Crystal  Symmetry  Case  Theory  Remark  Result
free-standing (-111) slab of monoclinic (P21/c) Hf0.5Zr0.5O2 with 6 cation layers  -  Hf and Zr in alternate planes, bare, doped with 1 Ta for Hf and 1 N for O per 44 Å² cell, dopants in the second cation layer  one-shot HSE06 on r2SCAN+rVV10 orbitals and geometries  not checked against measurements; the k-mesh can miss a band edge  dopant-side surface ionization potential 7.60 eV; IP (far surface) 7.51 eV; depth of the conduction band minimum below the vacuum level of the face near the dopants 2.56 eV; electron affinity (EA) at the face farther from the dopants 2.47 eV; computed bandgap (counting any surface states) 5.04 eV
zirconium mononitride (ZrN)  Fm-3m  V_N–S complex, nearest neighbors of S: 6 Zr  DFT-r2SCAN  -  nearest S–Zr separation 2.46 angstrom; off-centre distance of sulfur from the closest ideal nitrogen site (vacated) 0.00 angstrom
gaseous MoH(C6H6)Cl(CO)2  -  -  ωB97X-D3(BJ)  -  μ_tot 6.84 D
2,3-dimethylbutadiene (dmbd) ligand-loss step Ru(dmbd)(CO)3* → Ru(CO)3* + dmbd* on Ru(0001) precovered with 3.8 NH per nm²  -  1.59 nm² cell, dmbd: 2,3-dimethylbutadiene  optB88-vdW//rev-vdW-DF2  the same calculation in rev-vdW-DF2 missed its lab check on clean surfaces' barriers; a ligand is bound by another atom than usual; a lower path may have been missed; only an estimate, as no saddle converged  reaction barrier measured from the adsorbed reactant 1.77 eV
gas-phase ligand-exchange reaction MoBr4 + SiH(CH3)3 → MoHBr3 + SiBr(CH3)3  -  -  ωB97M-V//ωB97X-D3(BJ)  not checked against measurements  activation enthalpy at 298 K relative to the separated reactants on the triplet surface 62.9 kJ mol⁻¹
wurtzite beryllia  -  phosphorus-for-beryllium substitution, defects of charge +1 at 1×10²⁰ cm⁻³, no scattering by free electrons or holes, mean over crystal directions  HSE06 (partly with r2SCAN force constants) + T-matrix and Boltzmann transport  the same calculation in r2SCAN missed its lab check on dopants that give free carriers; the defect's scattering is probably a little low; from a small supercell, whose images affect the defect strongly  κ_lat at room temperature with the defect modeled as a pure force-constant perturbation 129 W m-1 K-1
the reaction SiH4* → SiH3* + H* on Mo(110) precovered with 6.2 I per nm²  -  1.12 nm² cell  harmonic transition-state theory on optB88-vdW//rev-vdW-DF2  the same calculation in rev-vdW-DF2 missed its lab check on clean surfaces' barriers; any barrier to entering the layer is left out; the saddle is mainly another motion than the bond's breaking  log10 γ (reaction probability per gas-phase collision with the surface, no blocking by the layer, 300 °C) -2.7
free-standing α-Ga2O3 in the corundum structure (R-3c, (10-10) slab, thickness = 10 cation layers)  -  5.0 x 5.0 x 13.4 Å reference cell for hkl, uncovered surfaces  PBEsol on r2SCAN+rVV10 geometries  not checked against measurements  γ_surf (mean of both faces) 1.60 J m-2; relative energy referenced to the β (C2/m) bulk phase 359.4 meV per cation; parent-phase energy relative to β (C2/m) 24.7 meV per cation; magnitude of the vacuum-level step across the film 0.00 eV